Computed values

Calculations on SrAl2Te4 in I422 ((001) in-plane biaxial strain of -2.25%) with PBEsol yield an energy relative to the unstrained cell of 5.740 meV/atom and a mean in-plane stress, positive in tension of -1.318 GPa.
Calculations on Ca4Ga6O13 in I-43m with HSE06 yield a calculated band gap of 4.84 eV.
Calculations on PbTiO3 in P21/m with PBEsol yield a bulk modulus of 49 GPa. Experimentally, PbTiO3 (P4mm) has a bulk modulus of 81.56 GPa.
With r²SCAN, we obtain for MgYFe4 in F-43m (remark: without LO-TO splitting) a highest zone-center phonon of 240 cm-1.
Calculations on TiPdNiGa in F-43m with HSE06 yield a lowest optical phonon at the zone centre (negative if imaginary) of 65.24 cm⁻¹.
Calculations on AgBiO2 in R-3m with r²SCAN yield a volume of 18.4 Å³/atom.
Calculations on Mg3Zn2Se5 in I-4m2 (uniaxial [110] strain of +2%) with PBEsol (remark: without LO-TO splitting) yield a highest zone-center phonon of 335 cm-1.
Calculations on LaIrZn in P-6m2 (uniaxial strain ∥ [1-100]: +2.4%, transverse dimensions constant) with HSE06 (remark: without LO-TO splitting) yield a highest zone-center phonon of 203 cm-1.